DFT results

- Cd3S2Te (P63mc), neutral Cd-on-Te antisite, 48-atom cell, from the pure elements: PBEsol formation energy 2.53 eV
- Al₄NP₃ (R3m), (11-20) slab, d_slab = 3.7 Å: LDA calculated smallest direct gap 2.287 eV